We ran r²SCAN + T-matrix and Boltzmann transport on cerium incorporated on the gallium sublattice (Ce_{Ga}) in β-Ga2O3 (space group C2/m, #12) (octahedral Ga site, charge +1, no free-carrier scattering, 1e20 defects/cm³, averaged over directions) (remark: this method missed its lab check on dopants that give free carriers; the defect's scattering is probably a little low) and found that its lattice thermal conductivity κL at 200 K is 18.9 W/mK, its lattice thermal conductivity κL at 400 K is 10.1 W/mK and its lattice thermal conductivity κL at 600 K is 7.07 W/mK.